Computed values

Compound; Symmetry; System; Method; Remark; Result
Cu5Ta; No. 123; (101)-oriented surface, film thickness 5.2 Å; r²SCAN+SOC; doubtful: it includes the strain energy of another functional's geometry; surface energy γ 2.07 J/m^2
AgCuGeHgSe4; No. 82; substitutional Cd on the Hg site, substituted fraction x = 1/4; HSE; doubtful: it includes the strain energy of another functional's geometry; substitution energy -0.88 eV
Nb2Mo4IrAl; Pm; neutral C interstitial, 32-atom cell; r²SCAN; -; largest displacement magnitude among host-lattice atoms 0.422 Å
ScNi8Au3; R3m; -; r²SCAN; -; DOS within ~0.4 eV of EF 1.048 states/eV per atom
GeMoRu; No. 187; (11-20)-oriented surface, film thickness 8.4 Å; GGA-PBEsol; -; DOS within ~0.2 eV of EF 0.892 states/eV per atom
CoNiSc10; No. 2; -; r²SCAN; -; atomic volume 21.7 Å^3/atom
CGe3Si3Sn; No. 160; substitutional In on the Sn site, substituted fraction x = 1/4; DFT-LDA; -; substitution energy -0.02 eV
Ca2ScPd3; -; (101) film, about 10 Å thick (on the ordered crystal's own axes), with Li for the outermost Ca; MVS; -; electron work function 3.56 eV